[hybrid DFT (HSE06)] V_O with added S near the a-HfO₂/a-InGa₃Zn₂O₈ interface, 0.7 Å from interface 1 on the amorphous InGa₃Zn₂O₈ side (remark: one site in one model; the glass itself may hold the carrier; includes a wider rearrangement of the stack; an unsure charge correction; this method missed its lab check): E_t − E_v (+6/0), a-InGa₃Zn₂O₈ = 2.52 eV
[hybrid DFT (HSE06)] N on O's site near the interface of amorphous Al2O3 on amorphous InGa3Zn2O8, 6.3 Å into the amorphous InGa3Zn2O8 from interface 1, at a site bonded to 1 Ga + 2 In + 1 Zn (remark: one site in one model; one charge is only metastable; the glass itself may hold the carrier; includes a wider rearrangement of the stack; not converged with the cell's size; an unsure charge correction; its depth differs with its charge; this method missed its lab check): E_t − E_v (+3/+2), a-InGa₃Zn₂O₈ = 3.08 eV, thermodynamic transition level (+3/+2), energy below the conduction band minimum of amorphous InGa₃Zn₂O₈ = -0.22 eV, E_t − E_v (+3/+2), a-Al₂O₃ = 2.86 eV, thermodynamic transition level (+3/+2), energy below the conduction band minimum of amorphous Al₂O₃ = 2.58 eV